{"compound": "zinc-blende GaSb", "space_group": "F-43m", "system": "Si on Ga's site, charge +1, no free-carrier scattering, 1e20 defects/cm³", "method": "HSE06 (partly with r2SCAN force constants) + T-matrix and Boltzmann transport", "remark": "the same calculation in r2SCAN missed its lab check on dopants that give free carriers; the defect's scattering is probably a little low", "kL (T = 300 K, boundary scattering length 20 nm) [W m⁻¹ K⁻¹]": 4.36, "kL (T = 300 K, boundary scattering length 100 nm) [W m⁻¹ K⁻¹]": 10.0, "kL (T = 300 K, boundary scattering length 1000 nm) [W m⁻¹ K⁻¹]": 21.5}
{"compound": "amorphous In-Ga-Zn oxide (In:Ga:Zn = 10:1:1)", "system": "O atom (bonded to 3 In at 2.08 to 2.16 Å), defect-free, quenched sample 2", "method": "r2SCAN with semicore states", "remark": "such values missed their lab check; a learned potential made the glass", "¹⁷O C_Q [MHz]": 5.14}
{"compound": "Pb2ZrTiO6", "space_group": "R3m", "system": "Si on Pb's site, on the 3a site with 9 O neighbours at a mean 2.77 Å", "method": "r2SCAN with HSE06 band edges", "remark": "the host's gap is unsure", "trap level Et − Ev (+2/0) [eV]": 2.81, "trap depth Ec − Et (+2/0) [eV]": 1.07}
{"compound": "gas-phase dissociation Hf(tBu)Cl3 → HfCl3 + tBu", "method": "r2SCAN-D4//ωB97X-D3(BJ)", "remark": "not checked against measurements", "BDE at 0 K [eV]": 2.73}
{"compound": "wurtzite AlN co-doped with In (4.17% of cation sites) and Gd (4.17% of cation sites)", "system": "σ = 0, single SQS configuration, Al₄₄In₂Gd₂N₄₈", "method": "GGA-PBEsol", "piezoelectrically stiffened longitudinal sound velocity along the c axis [km/s]": 9.63}
{"compound": "2H-aluminium nitride", "system": "P substituting for Al (PAl), charge state -1, total spin 1/2, point group approx. Cs", "method": "PBEsol on HSE06 geometries", "remark": "this charge is never the stable one", "net spin magnetization summed over all Al sites [electrons]": 0.16, "net spin magnetization summed over all N sites [electrons]": 0.38, "net spin magnetization summed over all P sites [electrons]": 0.46}
{"compound": "clean (111) surface of copper", "system": "reaction HfCl4 → HfCl3* + Cl* at a full inhibitor layer of 1,2,4-triazole (bound by triazole → C2H2N3* + ½ H2; 5.4 per nm²), cell footprint 1.48 nm², gas pressure set to 10 Pa", "method": "transition-state theory on optB88-vdW//r2SCAN+rVV10", "remark": "not checked against measurements; from a constrained structure, not a true saddle; the inhibitors move aside, over an unknown barrier; with estimated vibrations", "Arrhenius parameter Ea for the rate constant from the adsorbed state at 250 °C [eV]": 0.47, "log k (base 10, k in s⁻¹) for the surface reaction from the adsorbed state at 250 °C": 8.6, "log10(k_−1/s⁻¹) for the reverse step at 250 °C": 7.0, "log₁₀ of the forward reaction rate per surface site (s⁻¹) at 250 °C, back reaction ignored": 4.1}
{"compound": "wurtzite GaN co-doped with Zn (8.33% of cation sites) and Zr (8.33% of cation sites)", "system": "(0001) layer biaxially strained by -2%, one Ga₄₀Zn₄Zr₄N₄₈ quasirandom cell, no configurational averaging", "method": "r2SCAN+rVV10", "remark": "this method missed its lab check", "high-frequency relative permittivity ε∞ perpendicular to c": 5.65, "high-frequency dielectric constant parallel to the c axis": 6.00}